DFT (LDA) predicts that Ge2Sc2Se5 in P-3m1 has an electron effective mass m* of 0.23 m0. DFT-PBE predicts that O5SbTa in I4mm has an electron effective mass m* of 0.94 m0. DFT (LDA) predicts that S3Sb4Se3 in Pmn2_1 ((010) in-plane biaxial strain of -0.8%) has an electron effective mass m* of 0.43 m0. DFT (LDA) gives La2O6TiZn in R-3 ((0001) in-plane biaxial strain of -2%) (remark: doubtful) an electron effective mass m* of 3.17 m0. DFT-PBE predicts that Y2HfZrO7 in Cm (on the lattice of Y2HfGeO7) has an electron effective mass m* of 0.51 m0. rev-vdW-DF2 predicts that S2SeSn3 in C2/m (uniaxial strain ε = +2% along [001]) (remark: doubtful: the gap is so narrow that the bands may be inverted) has an electron effective mass m* of 0.23 m0. DFT-PBEsol predicts that O4SiTi in F-43m has an electron effective mass m* of 3.73 m0. GLLB-SC predicts that CdHg2Te8Zn5 in Pm has an electron effective mass m* of 0.08 m0. DFT-PBE gives CNa2O7SiSn in P2_1/m an electron effective mass m* of 0.61 m0. DFT (r2SCAN) predicts that Ba2O6SnTi in Pmm2 (uniaxial strain ε = +0.8% along [001]) has an electron effective mass m* of 0.39 m0. WC gives GeSe2Sn in Pmn2_1 (remark: doubtful) an electron effective mass m* of 0.22 m0. DFT (r2SCAN) predicts that Al4AsP3 in Cm (uniaxial strain ε = -3.6% along [010]) has an electron effective mass m* of 0.32 m0. WC predicts that K2HF in P4/mmm (+2% biaxial strain in the (110) plane) has an electron effective mass m* of 0.74 m0. mBJ predicts that HfMg2O6Si in R3 has an electron effective mass m* of 0.87 m0. DFT-PBEsol predicts that MgZn5O6 in R3 has an electron effective mass m* of 0.18 m0. DFT-PBEsol gives O5TiW in Pmc2_1 an electron effective mass m* of 0.98 m0. r2SCAN+rVV10 gives vacancy-ordered double perovskite Br6K2Sn in Fm-3m (constrained to the K2SeBr6 lattice) an electron effective mass m* of 0.33 m0. DFT-PBE gives HfO4Sn in P2/c (-3.6% biaxial strain parallel to (010), zero out-of-plane strain) an electron effective mass m* of 0.49 m0. DFT-PBEsol gives AlInMgO4 in R3m an electron effective mass m* of 0.29 m0. mBJ predicts that F2H2LiLu in R3m (remark: doubtful) has an electron effective mass m* of 9.11 m0. DFT (r2SCAN) predicts that O3Y2 in P-42_1c (+2.4% biaxial strain parallel to (110), zero out-of-plane strain) has an electron effective mass m* of 0.54 m0. PW91 predicts that Pb2SSe in Pmm2 has an electron effective mass m* of 0.13 m0. GLLB-SC gives SSe2TeZn4 in Pmm2 (uniaxial strain ε = +1% along [100]) an electron effective mass m* of 0.14 m0. r2SCAN+rVV10 predicts that Pb3HfTi2O9 in Cmmm (at 2 GPa) (remark: doubtful) has an electron effective mass m* of 0.77 m0. r2SCAN+D3(BJ) predicts that RuO4 in P-43n has an electron effective mass m* of 2.25 m0. DFT-PBE predicts that HfZrSi2O8 in I-4m2 has an electron effective mass m* of 1.88 m0. DFT-PBE gives Ba3Zr2TiO9 in P-3m1 an electron effective mass m* of 0.66 m0. DFT-PBE gives Ta3NbO10 in Amm2 (-2.4% biaxial strain in the (001) plane) an electron effective mass m* of 1.09 m0. GLLB-SC gives AlB2P3 in P3m1 (remark: doubtful) an electron effective mass m* of 0.40 m0. DFT-PBE gives wurtzite SiGe in P63mc an electron effective mass m* of 0.13 m0. DFT-PBEsol gives a freestanding sheet of BrINbO (both in-plane lattice constants changed by -0.75%) an electron effective mass m* of 0.61 m0. rVV10 gives Ge2O5Y2 in P-3m1 an electron effective mass m* of 0.41 m0.